compound	system	method	remark	result
amorphous mixed oxide of indium, gallium and zinc in the atomic proportions 2:1:1	O atom (bonded to 1 In and 2 Ga at 1.89 to 2.09 Å), defect-free, quenched sample 3	LAK on r2SCAN geometries	such values missed their lab check; a learned potential made the glass	¹⁷O quadrupolar coupling constant C_Q 3.95 MHz
a-Ga-Zn-O (cation ratio Ga:Zn = 5:1)	O atom (bonded to 3 Ga; 2.78 Å from the defect) at interstitial H (charge -1; as H on metal; nearest metals Ga at 1.7 Å, Ga at 2.0 Å, Ga at 2.5 Å, Zn at 2.9 Å and Ga at 3.1 Å)	HSE06 on r2SCAN geometries	such values missed their lab check; a learned potential made the glass; usually not the lowest form at this charge	¹⁷O quadrupolar coupling constant C_Q 6.32 MHz
amorphous mixed oxide of indium, gallium and zinc in the atomic proportions 2:2:1	O atom (bonded to 2 In, 1 Ga and 1 Zn; 3.24 Å from the defect) at interstitial H (charge +1; as a hydroxyl; nearest metals Ga at 2.3 Å, Zn at 2.5 Å, Zn at 2.9 Å, In at 3.0 Å and In at 3.1 Å)	HSE06 on r2SCAN geometries	such values missed their lab check; a learned potential made the glass	¹⁷O quadrupolar coupling constant C_Q 1.37 MHz
a-Ga-Zn-O (cation ratio Ga:Zn = 1:1)	O atom (bonded to 2 Ga and 1 Zn at 1.81 to 1.98 Å), defect-free, quenched sample 1	HSE06 on r2SCAN geometries	such values missed their lab check; a learned potential made the glass	¹⁷O quadrupolar coupling constant C_Q 4.99 MHz
amorphous In-Ga-Zn oxide (In:Ga:Zn = 4:2:3)	O atom (bonded to 1 In and 3 Zn at 1.94 to 2.20 Å), defect-free, quenched sample 1	r2SCAN	such values missed their lab check; a learned potential made the glass	¹⁷O quadrupolar coupling constant C_Q -2.25 MHz; EFG asymmetry parameter η 0.66
amorphous In-Zn oxide (In:Zn = 1:3)	O atom (bonded to 2 In and 2 Zn; 3.46 Å from the defect) at an O vacancy (charge +2; the missing O was bonded to 4 Zn; nearest metals Zn at 2.4 Å, Zn at 2.5 Å, Zn at 2.6 Å, Zn at 2.6 Å and Zn at 3.3 Å)	LAK on r2SCAN geometries	such values missed their lab check; a learned potential made the glass; includes a lasting rearrangement of the glass	¹⁷O quadrupolar coupling constant C_Q -2.09 MHz
amorphous InGaZnO4 with a low mass density of 5.24 g cm⁻³	O atom (bonded to 1 In and 2 Zn; 3.00 Å from the defect) at an O vacancy (charge +2; the missing O was bonded to 1 In and 2 Ga; nearest metals Ga at 1.9 Å, Ga at 2.0 Å, In at 2.6 Å, In at 3.0 Å and Zn at 3.5 Å)	r2SCAN	such values missed their lab check; a learned potential made the glass	¹⁷O quadrupolar coupling constant C_Q 5.72 MHz; EFG asymmetry parameter η 0.52
amorphous mixed oxide of indium, gallium and zinc in the atomic proportions 1:4:1	O atom (bonded to 3 Ga; 1.62 Å from the defect) at interstitial H (charge +1; as a hydroxyl; nearest metals Ga at 2.4 Å, Ga at 2.6 Å, In at 2.6 Å, Ga at 2.8 Å and Ga at 2.9 Å)	HSE06 on r2SCAN geometries	such values missed their lab check; a learned potential made the glass; includes a lasting rearrangement of the glass	¹⁷O quadrupolar coupling constant C_Q 4.35 MHz
amorphous mixed oxide of indium, gallium and zinc in the atomic proportions 4:1:1	O atom (neighbours Ga at 1.81 Å (which has 4 O), In at 2.13 Å (6 O), In at 2.18 Å (4 O); 2.62 Å from the defect) at an O vacancy holding one H (charge +1; as H on metal; the missing O was bonded to 3 In and 1 Ga; nearest metals In at 2.1 Å, Ga at 2.2 Å, In at 2.3 Å, In at 2.7 Å and Zn at 3.0 Å)	r2SCAN	such values missed their lab check; a learned potential made the glass	¹⁷O quadrupolar coupling constant C_Q 5.41 MHz; EFG asymmetry parameter η 0.30
non-crystalline Ga2O3	O atom (bonded to 3 Ga; 3.69 Å from the defect) (the higher in coupling of 2 such) at interstitial H (charge -1; as H on metal; nearest metals Ga at 1.5 Å, Ga at 2.9 Å, Ga at 2.9 Å, Ga at 3.0 Å and Ga at 3.3 Å)	LAK on r2SCAN geometries	such values missed their lab check; a learned potential made the glass; usually not the lowest form at this charge	¹⁷O quadrupolar coupling constant C_Q 5.66 MHz
amorphous mixed oxide of indium, gallium and zinc in the atomic proportions 1:3:6	O atom (neighbours Ga at 1.80 Å (which has 4 O), Zn at 1.93 Å (4 O), Zn at 1.99 Å (4 O); 3.05 Å from the defect) at interstitial H (charge -1; as H on metal; nearest metals Ga at 1.6 Å, Zn at 2.0 Å, Zn at 2.1 Å, Zn at 3.2 Å and Zn at 3.3 Å)	HSE06 on r2SCAN geometries	such values missed their lab check; a learned potential made the glass; usually not the lowest form at this charge	¹⁷O quadrupolar coupling constant C_Q 4.93 MHz; EFG asymmetry parameter η 0.73
amorphous mixed oxide of indium, gallium and zinc in the atomic proportions 3:1:1	O atom (bonded to 2 In, 1 Ga and 1 Zn; 3.20 Å from the defect) at an O vacancy (charge +2; the missing O was bonded to 2 In and 2 Zn; nearest metals Zn at 2.2 Å, Zn at 2.7 Å, In at 2.9 Å, Ga at 3.1 Å and Ga at 3.1 Å)	HSE06 on r2SCAN geometries	such values missed their lab check; a learned potential made the glass	¹⁷O quadrupolar coupling constant C_Q 3.11 MHz
amorphous In2O3	O atom (bonded to 4 In; 3.69 Å from the defect) at interstitial H (charge -1; as a hydroxyl; nearest metals In at 2.9 Å, In at 2.9 Å, In at 2.9 Å, In at 3.0 Å and In at 3.0 Å)	LAK on r2SCAN geometries	such values missed their lab check; a learned potential made the glass; it may ionize in a larger cell; metals trap two of the electrons, and in HSE06 such forms are almost never as stable as charge +1; includes a lasting rearrangement of the glass	¹⁷O quadrupolar coupling constant C_Q -2.63 MHz
amorphous mixed oxide of indium, gallium and zinc in the atomic proportions 1:1:4	O atom (bonded to 1 In and 3 Zn; 3.16 Å from the defect) at an O vacancy holding one H (charge +1; as H on metal; the missing O was bonded to 4 Zn; nearest metals Zn at 2.0 Å, Zn at 2.0 Å, Zn at 2.0 Å, Zn at 3.0 Å and Zn at 3.4 Å)	r2SCAN	such values missed their lab check; a learned potential made the glass	¹⁷O quadrupolar coupling constant C_Q 1.80 MHz; EFG asymmetry parameter η 0.42
amorphous In-Ga-Zn oxide (In:Ga:Zn = 1:3:2)	O atom (neighbours Zn at 1.93 Å (which has 4 O), Ga at 2.03 Å (5 O), In at 2.16 Å (6 O); 3.89 Å from the defect) at an O vacancy holding one H (charge -1; as H on metal; the missing O was bonded to 1 In, 1 Ga and 1 Zn; nearest metals Zn at 1.8 Å, In at 2.3 Å, Ga at 2.8 Å, Zn at 3.2 Å and Ga at 3.5 Å)	HSE06 on r2SCAN geometries	such values missed their lab check; a learned potential made the glass; metals trap two of the electrons, and in HSE06 such forms are almost never as stable as charge +1; includes a lasting rearrangement of the glass; the sign means little, as η is near 1	¹⁷O quadrupolar coupling constant C_Q 4.42 MHz; EFG asymmetry parameter η 0.92
a-In-Ga-O (cation ratio In:Ga = 1:1)	O atom (bonded to 2 In and 1 Ga; to 2 In and 2 Ga without the defect; 2.52 Å from the defect) at an O vacancy holding one H (charge -1; as H on metal; the missing O was bonded to 2 In and 1 Ga; nearest metals Ga at 1.7 Å, In at 2.3 Å, In at 2.4 Å, Ga at 3.1 Å and In at 3.2 Å)	r2SCAN	such values missed their lab check; a learned potential made the glass; metals trap two of the electrons, and in HSE06 such forms are almost never as stable as charge +1	¹⁷O quadrupolar coupling constant C_Q 4.77 MHz; EFG asymmetry parameter η 0.48